Calculated properties

Formula, Symmetry, System, Theory, Remark, Result
CrMn2Si, P4/mmm, "(110) surface, 3.9 Å film", PBEsol, doubtful, calculated energy gap 0.0 eV
Sr3AlO, Pm-3m, -, r²SCAN, -, density of states within about 0.4 eV of the Fermi energy 0.658 states/eV per atom; VRH shear modulus G 22.07 GPa; Young's modulus (Voigt–Reuss–Hill average) 56.59 GPa; elastic stiffness coefficient c11 57.66 GPa; elastic stiffness coefficient c12 35.96 GPa; elastic stiffness coefficient c44 35.39 GPa
CaMgS2, -, "film with its surfaces parallel to the (001) planes, about 8 Å thick, orientation given in the ordered crystal's axes, with cadmium in place of the outermost magnesium", PBEsol, -, ionization potential (IP) 5.2 eV
TaMoC2, "P-3m1, no. 164", "neutral molybdenum monovacancy, 36-atom host supercell", HISS, -, density of states within about 0.4 eV of the Fermi energy 0.434 states/eV per atom
InMnF3, "Ama2, no. 40", "(100) slab, film 8.1 angstroms in thickness", PBEsol, not the ground state, E_vac − E_CBM 3.0 eV
Cs2SrMgBi2, "P-4m2, no. 115", "neutral cesium monovacancy, 24-atom supercell, elemental reference states", PBEsol, -, defect formation enthalpy ΔHf 2.1 eV
CdZn2S3, "P63mc, no. 186", "substitutional aluminum impurity at the zinc site (site 2 of 2), 1/16 substitution", vdW-DF2, doubtful: it includes the strain energy of another functional's geometry, substitutional energy -0.1 eV
YScInN3, "Pmmn, no. 59", -, r²SCAN, -, cell parameter a 3.316 Å; b-axis lattice constant 4.730 Å; lattice parameter c 9.875 Å